Task: estimate the r²SCAN result for RhBi [Pnma].
Answer: imaginary part of the interband dielectric function at 3 eV 17 and imaginary part of the interband dielectric function at 5 eV 10

Task: estimate the r²SCAN result for GdK3Sb2O6 [P-3m1, no. 164].
Answer: in-plane electron effective mass m*ab 0.72 m_0 and electron effective mass along [001] 1.1 m_0

Task: estimate the HSE06 result for sodium gallium hydride (NaGaH4) [Cmcm, no. 63].
Answer: calculated electronic band gap 5.93 eV

Q: What does r²SCAN give for Mg2VO7P [Cm, no. 8]?
A: The E_form is -2.77 eV/atom.